First-principles data

* ordered Cd$_{0.25}$Hg$_{0.75}$S$_{0.25}$Te$_{0.75}$ (R3m): DFT (PBEsol) lattice constant a 8.965 Å, lattice constant c 11.06 Å, density 7.308 g/cm³, mean distance to the nearest neighbour 2.666 Å, mean distance from S to its 4 nearest neighbours 2.598 Å
* γ-AlH$_{3}$, (010) facet, t$_{film}$ = 11.0 Å: DFT (PBEsol) electron affinity 3.45 eV
* Cs$_{2}$PtC$_{2}$ (cesium platinum carbide) (P-3m1), (11-20) facet, t$_{film}$ = 8.6 Å: r2SCAN meta-GGA electron affinity 1.25 eV
* CaPbTi2O5S (Amm2): SevenNet-0 (machine-learned potential) (remark: doubtful: the cell and its end members may not have kept one structure) energy of mixing from Pb2Ti2O5S and Ca2Ti2O5S in the Amm2 structure 8.219 meV/atom
* TaTe$_{2}$ (tantalum telluride) (P6$_{3}$/mmc), 2D form, 1 monolayer: DFT (PBE) (remark: doubtful: it includes the strain energy of another functional's geometry) energy of formation -0.30 eV/atom
* AlBN$_{2}$ (P3m1), (11-20) facet, t$_{film}$ = 5.7 Å: DFT (PBEsol) electron affinity 2.79 eV
* Te, (10-11)-oriented slab, ≈10-Å-thick layer: r2SCAN meta-GGA work function 4.43 eV
* diamond (C), (111) facet, film thickness: 8.2 Å, termination: H: DFT (PBE) ionization energy 3.79 eV
* Sn$_{3}$Ge$_{4}$Si$_{2}$C (Cm): MACE-MPA-0 (machine-learned potential) volume 23.3 Å³/atom
* matlockite-type BaFCl (P4/nmm), (100) facet, t$_{film}$ = 11.1 Å: rev-vdW-DF2 ionization energy 6.29 eV
* ordered PtSe$_{1.25}$Te$_{0.75}$ (P3m1), substitutional bismuth on the selenium site ($\mathrm{Bi_{Se}}$) (site 3 of 5), dopant: Bi, 20%: r2SCAN+D3(BJ) density of states within about 0.4 eV of the Fermi level 0.315 states/eV per atom
* NiAsP (Pca21): DFT (PBEsol) lattice constant a 5.551 Å, lattice constant b 5.555 Å, lattice constant c 5.552 Å
* ordered Zn$_{0.125}$Cd$_{0.875}$S$_{0.25}$Se$_{0.25}$Te$_{0.5}$ (Pm): DFT (PBEsol) energy of formation -0.46 eV/atom
* chalcopyrite LiGaSe$_{2}$, (110) facet, t$_{film}$ = 4.2 Å: DFT (PBEsol) surface energy 0.28 J/m2
* TiNbO$_{4}$ (titanium niobium oxide) (Imm2), (100) facet, t$_{film}$ = 5.9 Å: MACE-MPA-0 (machine-learned potential) surface energy 0.28 J/m2
* L21 CrCo$_{2}$Si, substitutional niobium on the chromium site ($\mathrm{Nb_{Cr}}$), substituted fraction x = 1/8: DFT (PBEsol) substitution energy -0.19 eV